Computed values

We ran HSE06 on r2SCAN geometries on a Zn atom (neighbours O at 1.92, 2.00 and 2.01 Å; H at 1.75 Å; nearest metal In at 2.96 Å; 1.75 Å from the defect) at interstitial H (charge -1; as H on metal; nearest metals Zn at 1.7 Å, In at 2.1 Å, Zn at 2.9 Å, Ga at 3.0 Å and In at 3.2 Å) in InGaZnO4 in the amorphous state (remark: such values missed their lab check; a learned potential made the glass; usually not the lowest form at this charge; includes a lasting rearrangement of the glass; the sign means little, as η is near 1) and found that its ⁶⁷Zn quadrupole coupling C_Q (eQV_zz/h) is -28.0 MHz and its quadrupolar asymmetry is 0.98.